r2SCAN+rVV10 gives ScSb3O14P2 in No. 166 a formation energy of -2.17 eV per atom. HSEsol predicts that CuPb3K5I12 in No. 6 has a formation energy of -1.09 eV per atom. r2SCAN+rVV10 predicts that Pd2Y2O7 in No. 227 has a formation energy of -2.21 eV per atom. r2SCAN gives Tc3CoGe4 in R3 a formation energy of -0.12 eV per atom.